Calculated properties

Mg3NiO4 (space group Pm-3m), temperature: 600, mass of: Ni, mass: 24.3 by Boltzmann equation in r2SCAN+U, with Ni's mass set to 24.3 (remark: without scattering by spins) => orientation-averaged phonon thermal conductivity at 600 K from the Boltzmann transport equation using r²SCAN+U and a modified mass for one element 26.12 W/m-K, largest eigenvalue of the κ_l tensor at 600 K (Peierls–Boltzmann equation, r2SCAN+U, mass of one species rescaled) 26.12 W/m-K, lowest directional κ_L at 600 K (r2SCAN+U, phonon BTE, one element's mass altered) 26.12 W/m-K, r²SCAN+U Boltzmann-transport phonon thermal conductivity anisotropy factor (maximum/minimum) at 600 K with one element's atomic mass altered 1.00, mean lattice thermal conductivity κ_l at 600 K with all elements monoisotopic and one assigned a different mass (Boltzmann transport, r2SCAN with a Hubbard U) 27.08 W/m-K, a-axis phonon thermal conductivity κ_ph at T = 600 K (Boltzmann transport, r2SCAN with Hubbard U, one element's mass artificially changed) 26.12 W/m-K